DFT results

With r2SCAN+rVV10, we obtain for the reaction O-H* + MoCl5 → O-MoCl4* + HCl at a full inhibitor layer of bis(dimethylamino)dimethylsilane (bound by SiMe2(NMe2)2 + H* → SiC4H12N* + C2H7N; 1.7 per nm²), less one molecule per cell, on a-HfO2 (6.7 OH/nm²) (1.19 nm² cell) (remark: an unconfirmed saddle; one patch of a glass that a learned potential made) a Bader charge of the reacting Cl atom at the transition state of -0.60 e.
With r2SCAN+rVV10, we obtain for the reaction MoO2Cl2 → MoO2Cl* + Cl* at a full inhibitor layer of (dimethylamino)trimethylsilane (bound by SiMe3(NMe2) → SiC3H9* + C2H6N*; 1.1 per nm²), less one molecule per cell, on (2×1)-O/Mo(110) with 1/2 ML of O at 3-fold sites (1.82 nm² cell) (remark: an unconfirmed saddle) a Bader charge of the reacting Cl atom at the transition state of -0.58 e.